Simulation summary

Calculations on the recoil ejection of Al from the surface of uncovered Al(100) substrate (kick along the outward normal to the Al atom, which has 8 Al-Al bonds to the surface and is outermost, 1.27 nm² cell at 0 K, one trajectory after a recoil of 4.473 eV) with r²SCAN molecular dynamics yield a perpendicular kinetic energy E$_⊥$ of Al at 9.34 fs of 4.21 eV, a perpendicular kinetic energy E$_⊥$ of Al at 19.43 fs of 3.70 eV, a perpendicular kinetic energy E$_⊥$ of Al at 28.42 fs of 3.22 eV, a perpendicular kinetic energy E$_⊥$ of Al at 40.16 fs of 2.61 eV, a perpendicular kinetic energy E$_⊥$ of Al at 53.35 fs of 2.00 eV and a perpendicular kinetic energy E$_⊥$ of Al at 65.9 fs of 1.52 eV.